DFT results

Within r2SCAN, Ba4Nb9HO16 (space group Cmmm) is found to have a crystallographic density D_x of 6.76 g/cc, a ΔE vs. competing phases of 27 meV atom⁻¹, a crystal binding energy relative to isolated atoms of 6.48 eV/atom and a DOS at E_F of 0.17 per eV per atom.

tetragonal La2B12H (space group P4/mmm, no. 123) was studied in r2SCAN, where its crystallographic density D_x equals 4.63 g/cc, its crystal binding energy relative to isolated atoms equals 6.12 eV/atom and its DOS at E_F equals 0.12 per eV per atom.

Within r2SCAN+U, monoclinic Li3FeAl2O6 (space group C2/m, no. 12) is found to have a crystallographic density D_x of 3.73 g/cc and a ΔE vs. competing phases of 22 meV atom⁻¹.

SmMgGe (space group I4/mmm) was studied in r2SCAN, where its crystallographic density D_x equals 5.90 g/cc, its ΔE vs. competing phases equals -20 meV atom⁻¹ and its DOS at E_F equals 0.40 per eV per atom.

AlTi7N8 (space group Fm-3m) was studied in r2SCAN, where its crystallographic density D_x equals 5.26 g/cc, its ΔE vs. competing phases equals 72 meV atom⁻¹, its crystal binding energy relative to isolated atoms equals 6.50 eV/atom and its DOS at E_F equals 0.42 per eV per atom.

Y16AuGa15O48 (space group P-1) was studied in r2SCANh, where its crystallographic density D_x equals 6.45 g/cc and its ΔE vs. competing phases equals 60 meV atom⁻¹.

trigonal LiScCo2Sn2 (space group P-3m1, no. 164) was studied in r2SCAN, where its crystallographic density D_x equals 6.48 g/cc, its ΔE vs. competing phases equals 114 meV atom⁻¹, its crystal binding energy relative to isolated atoms equals 3.83 eV/atom and its DOS at E_F equals 0.33 per eV per atom.

triclinic LiNd3CuHf(SO4)4(TeO3)4 (space group P1, no. 1) was studied in r2SCAN+U, where its crystallographic density D_x equals 4.90 g/cc and its ΔE vs. competing phases equals 27 meV atom⁻¹.

Within r2SCAN+rVV10, monoclinic Ru4TeSe7 (space group P21, no. 4) is found to have a crystallographic density D_x of 8.27 g/cc, a ΔE vs. competing phases of 21 meV atom⁻¹ and a crystal binding energy relative to isolated atoms of 4.53 eV/atom.

orthorhombic GaAlAs2 (space group Pmc21, no. 26) was studied in r2SCAN, where its crystallographic density D_x equals 4.48 g/cc, its ΔE vs. competing phases equals 13 meV atom⁻¹ and its crystal binding energy relative to isolated atoms equals 3.57 eV/atom.

Within r2SCAN, tetragonal PbHf2GeO8 (space group I-42m, no. 121) is found to have a crystallographic density D_x of 9.39 g/cc, a ΔE vs. competing phases of 51 meV atom⁻¹ and a crystal binding energy relative to isolated atoms of 6.07 eV/atom.

Within r2SCAN+rVV10, Bi23MoSe30S6 (space group Cm) is found to have a crystallographic density D_x of 7.08 g/cc, a ΔE vs. competing phases of 120 meV atom⁻¹ and a crystal binding energy relative to isolated atoms of 3.08 eV/atom.

Within r2SCAN, orthorhombic AgIrO3 (space group Pmma, no. 51) is found to have a crystallographic density D_x of 9.51 g/cc, a ΔE vs. competing phases of 39 meV atom⁻¹ and a DOS at E_F of 0.54 per eV per atom.

orthorhombic MnTa3O6 (space group Immm, no. 71) was studied in r2SCAN, where its crystallographic density D_x equals 9.89 g/cc, its crystal binding energy relative to isolated atoms equals 7.00 eV/atom and its DOS at E_F equals 0.205 per eV per atom.

orthorhombic Sc3Zr6Al2Ge6Te (space group Pmmn, no. 59) was studied in r2SCAN+rVV10, where its crystallographic density D_x equals 6.11 g/cc, its ΔE vs. competing phases equals 55 meV atom⁻¹, its crystal binding energy relative to isolated atoms equals 5.50 eV/atom and its DOS at E_F equals 0.44 per eV per atom.

Within r2SCAN, tetragonal GeSiSe4 (space group I-4, no. 82) is found to have a crystallographic density D_x of 2.13 g/cc, a ΔE vs. competing phases of 26 meV atom⁻¹ and a crystal binding energy relative to isolated atoms of 3.50 eV/atom.

monoclinic Pt4BeGe2Si (space group P21, no. 4) was studied in PBEsol, where its crystallographic density D_x equals 13.58 g/cc, its ΔE vs. competing phases equals 14 meV atom⁻¹ and its DOS at E_F equals 0.27 per eV per atom.

tetragonal Ni13Pd4Zn2In5N4 (space group P4/mmm, no. 123) was studied in r2SCAN, where its crystallographic density D_x equals 9.46 g/cc, its ΔE vs. competing phases equals 36 meV atom⁻¹, its crystal binding energy relative to isolated atoms equals 4.19 eV/atom and its DOS at E_F equals 0.39 per eV per atom.

tetragonal Sc2Rh3Pb2 (space group I4/mmm, no. 139) was studied in r2SCAN, where its crystallographic density D_x equals 9.85 g/cc, its crystal binding energy relative to isolated atoms equals 4.92 eV/atom and its DOS at E_F equals 0.34 per eV per atom.

monoclinic VBO4 (space group C2/c, no. 15) was studied in r2SCAN, where its crystallographic density D_x equals 2.77 g/cc, its ΔE vs. competing phases equals 26 meV atom⁻¹ and its crystal binding energy relative to isolated atoms equals 6.18 eV/atom.

Within r2SCAN, monoclinic CoNiPt (space group P2/m, no. 10) is found to have a crystallographic density D_x of 13.92 g/cc, a ΔE vs. competing phases of 39 meV atom⁻¹, a crystal binding energy relative to isolated atoms of 5.08 eV/atom and a DOS at E_F of 0.89 per eV per atom.

Within r2SCAN+rVV10, triclinic Tl8Al4Si2Te3Se11 (space group P1, no. 1) is found to have a crystallographic density D_x of 6.01 g/cc, a ΔE vs. competing phases of 53 meV atom⁻¹ and a crystal binding energy relative to isolated atoms of 3.50 eV/atom.

Within r2SCAN+rVV10, rhombohedral KSr7As3Te3 (space group R3, no. 146) is found to have a crystallographic density D_x of 4.61 g/cc, a ΔE vs. competing phases of -1 meV atom⁻¹ and a crystal binding energy relative to isolated atoms of 3.82 eV/atom.

Within r2SCAN, monoclinic La4O4(O2)3 (space group C2/m, no. 12) is found to have a crystallographic density D_x of 5.07 g/cc, a ΔE vs. competing phases of 89 meV atom⁻¹ and a crystal binding energy relative to isolated atoms of 5.76 eV/atom.

LiTl8YCu6F24 (space group Pm-3) was studied in PBEsol, where its crystallographic density D_x equals 7.42 g/cc.

tetragonal Zr5Al13Ge2 (space group I4/m, no. 87) was studied in r2SCAN, where its crystallographic density D_x equals 4.58 g/cc, its ΔE vs. competing phases equals 30 meV atom⁻¹, its crystal binding energy relative to isolated atoms equals 4.63 eV/atom and its DOS at E_F equals 0.25 per eV per atom.

Within r2SCAN, trigonal Ni2Ga2Ge (space group P-3m1, no. 164) is found to have a crystallographic density D_x of 7.96 g/cc, a ΔE vs. competing phases of 50 meV atom⁻¹, a crystal binding energy relative to isolated atoms of 4.07 eV/atom and a DOS at E_F of 0.26 per eV per atom.

MgPt2Al2 (space group I4/mmm) was studied in PBEsol, where its crystallographic density D_x equals 10.19 g/cc, its ΔE vs. competing phases equals 78 meV atom⁻¹ and its DOS at E_F equals 0.29 per eV per atom.

monoclinic K3GePo3 (space group C2/c, no. 15) was studied in r2SCAN+rVV10, where its crystallographic density D_x equals 5.00 g/cc, its ΔE vs. competing phases equals -23 meV atom⁻¹ and its crystal binding energy relative to isolated atoms equals 2.81 eV/atom.

Within r2SCAN, tetragonal Ir3O7 (space group P42/mnm, no. 136) is found to have a crystallographic density D_x of 10.40 g/cc, a ΔE vs. competing phases of 46 meV atom⁻¹, a crystal binding energy relative to isolated atoms of 4.94 eV/atom and a DOS at E_F of 0.51 per eV per atom.

In the lab, BiI3 (R-3) shows a cohesive energy of 1.62 eV per atom (heats of formation). In the lab, BiI3 (hexagonal layered, R-3) shows a density of 5.8 g/cm³. orthorhombic bismuth iodide (space group Cmcm, no. 63) was studied in r2SCAN+rVV10, where its crystallographic density D_x equals 6.13 g/cc, its ΔE vs. competing phases equals 72 meV atom⁻¹ and its crystal binding energy relative to isolated atoms equals 2.17 eV/atom.

triclinic Ba4Mn4VO3(PO4)(P2O7)3 (space group P1, no. 1) was studied in r2SCAN+U, where its crystallographic density D_x equals 4.17 g/cc and its ΔE vs. competing phases equals 1 meV atom⁻¹.